DFT results

(10-11)-oriented CeCu2Zn3 surface (P6/mmm), a half layer of Zn termination above Cu; r2SCAN meta-GGA; work function Φ 4.0 eV
LaRh2Bi2 (P21/m), (001) surface, ending in La over Bi; r2SCAN meta-GGA; work function Φ 2.2 eV
CoPd (Cmcm), (010) surface, ending in Pd over Co; r2SCAN meta-GGA; work function Φ 4.5 eV
(001)-oriented Sc5AsTe5 surface (C2/m), Te termination above Sc and Te; r2SCAN+rVV10; work function Φ 3.3 eV
MnFe2AuN (P4/mmm), (101) surface, ending in half a plane of MnFe over FeAuN; r2SCAN meta-GGA; work function Φ 3.6 eV
(111)-oriented SmTl3 surface (Pm-3m), SmTl3 termination above SmTl3; r2SCAN meta-GGA; work function Φ 3.7 eV
(101)-oriented YMnRuGe2 surface (I-4m2), Mn termination above Ge; r2SCAN meta-GGA; work function Φ 4.1 eV
(0001)-oriented SrCu4As2 surface (R-3m), Cu termination above Cu and As; r2SCAN meta-GGA; work function Φ 3.9 eV
(10-10)-oriented chromium gallium carbide surface (P6_3/mmc), Ga (out of Cr2Ga) termination above 2 Cr (out of Cr2Ga) and 2 C; r2SCAN meta-GGA; work function Φ 4.5 eV
LaRu2RhB2 (Cmmm), (001) surface, ending in LaB2 over Ru2Rh; r2SCAN meta-GGA; work function Φ 1.8 eV
(110)-oriented ZrCo4Zn surface (F-43m), 2 Co termination above ZrCo2Zn; r2SCAN meta-GGA; work function Φ 4.0 eV
LaMg4Cu (P-62m), (11-20) surface, ending in half a plane of Mg over 2 La; r2SCAN meta-GGA; work function Φ 2.9 eV
LaAuAl3 (I4mm), (001) surface, ending in half a plane of La over Al; r2SCAN meta-GGA; work function Φ 2.7 eV
Mg2Au3Zn (P4/mmm), (001) surface, ending in Zn over Au; r2SCAN meta-GGA; work function Φ 3.8 eV
(100)-oriented PtHg2 surface (P4/mmm), a half layer of Hg termination above PtHg; r2SCAN meta-GGA; work function Φ 4.4 eV
VCrMnAl (F-43m), (100) surface, ending in CrMn over VAl; r2SCAN meta-GGA; work function Φ 3.8 eV
(100)-oriented Cr3GaN surface (P-4m2), Cr2N termination above CrGa; r2SCAN meta-GGA; work function Φ 3.9 eV
(110)-oriented Ti4CrSi3 surface (I4/mcm), a half layer of Ti termination above Si; r2SCAN meta-GGA; work function Φ 4.0 eV
(100)-oriented CaLaMg surface (P4/nmm), CaLaMg termination above CaLaMg; r2SCAN meta-GGA; work function Φ 2.9 eV
(001)-oriented Mg6Pd surface (Cmcm), Mg2Pd termination above Mg; r2SCAN meta-GGA; work function Φ 3.8 eV
FeNi4 (I4/m), (101) surface, ending in Fe over Ni; r2SCAN meta-GGA; work function Φ 4.0 eV; vs experimental value: FeNi4 (Fm-3m): work function = 5 eV
tulameenite (FePt2Cu), (111) face, FePt2Cu termination above FePt2Cu; r2SCAN meta-GGA; work function Φ 5.1 eV
(0001)-oriented Ca3IrIn3Sn2 surface (P-62m), Ca3Ir termination above In3Sn2; r2SCAN meta-GGA; work function Φ 2.9 eV
(0001)-oriented Zr2NiAs2 surface (P6_3/mmc), a half layer of Zr termination above NiAs; r2SCAN meta-GGA; work function Φ 3.1 eV
(001)-oriented Sr3MnN4 surface (P1), Sr termination above Sr and Sr; r2SCAN meta-GGA; work function Φ 2.8 eV
(0001)-oriented CeNiAs surface (P-6m2), a half layer of Ce termination above NiAs; r2SCAN meta-GGA; work function Φ 2.2 eV
(111)-oriented cubic Laves phase LaRu2 surface, a half layer of Ru termination above La; r2SCAN meta-GGA; work function Φ 2.4 eV
(001)-oriented ScZr6In surface (P4/mmm), ScZr termination above 2 Zr; r2SCAN meta-GGA; work function Φ 3.5 eV
(011)-oriented Sc5Ag4Si6 surface (Immm), Si termination above Sc; r2SCAN meta-GGA; work function Φ 3.4 eV
(0001)-oriented BaIr2In9 surface (P6/mmm), BaIr2In3 termination above 6 In; r2SCAN meta-GGA; work function Φ 3.7 eV
Co9Se8 (Fm-3m), (111) surface, ending in Co over 4 Se; r2SCAN meta-GGA; work function Φ 4.7 eV
(10-10)-oriented Ce3BeCrS7 surface (P6_3), S termination above S and Ce; r2SCAN meta-GGA; work function Φ 4.7 eV